First-principles data

Zr3Co2In3 in P-62m / DFT-PBEsol / DOS within ~0.2 eV of EF: 0.556 states/eV per atom